| crystal | symmetry | theory | abs(C<sub>Q</sub>) for Ge [MHz] | highest-frequency Ge NQR line [MHz] |
|---|---|---|---|---|
| Ag<sub>3</sub>SrGe | P4/nmm, no. 129 | r²SCAN | 21.7 | 3.62 |